## CaLaCuS3 (Pmmn)
r2SCAN meta-GGA results
density: 4.25 g/cm³
energy above competing phases: 57 meV/atom
cohesive energy: 5.02 eV/atom

## ZrBeSi (P-6m2, #187)
r2SCAN meta-GGA results
density: 4.88 g/cm³
energy above competing phases: -104 meV/atom
cohesive energy: 5.50 eV/atom
states at Fermi level: 0.10 per eV per atom
experiment: ZrBeSi (filled NiAs type, P63/mmc): density 4.95 g/cm³ (X-ray diffraction)

## Ba12Ho7AlO24 (P2, #3)
HSE06 hybrid DFT results
density: 6.85 g/cm³
energy above competing phases: 71 meV/atom

## Cr2O3F (Amm2)
r2SCAN+U results
density: 4.74 g/cm³
energy above competing phases: 9 meV/atom
states at Fermi level: 0.17 per eV per atom

## K2CoPdF6 (P-1)
r2SCAN+U results
density: 4.14 g/cm³
energy above competing phases: 5 meV/atom

## K2Cu2ThS4 (C2/m, #12)
r2SCAN meta-GGA results
density: 4.51 g/cm³
energy above competing phases: 1 meV/atom
cohesive energy: 4.45 eV/atom

## Pb2OICl (Cmme, #67)
r2SCAN+rVV10 results
density: 7.32 g/cm³
energy above competing phases: 4 meV/atom
cohesive energy: 3.57 eV/atom

## ScFeCo (P4122)
DFT (PBE) results
density: 6.28 g/cm³
energy above competing phases: -12 meV/atom
cohesive energy: 5.01 eV/atom
states at Fermi level: 0.79 per eV per atom

## Ni5Ga3 (Pmm2, #25)
r2SCAN meta-GGA results
density: 9.07 g/cm³
energy above competing phases: 61 meV/atom
cohesive energy: 4.27 eV/atom
states at Fermi level: 0.55 per eV per atom

## Li4VBr6F (I-4m2)
r2SCAN+rVV10 results
density: 3.20 g/cm³
energy above competing phases: 81 meV/atom
cohesive energy: 3.47 eV/atom

## RbRuF6 (R-3m, #166)
r2SCAN meta-GGA results
density: 3.84 g/cm³
energy above competing phases: -178 meV/atom
cohesive energy: 3.93 eV/atom

## Sr5Cd3 (I4/mcm, #140)
r2SCAN meta-GGA results
density: 4.08 g/cm³
cohesive energy: 1.78 eV/atom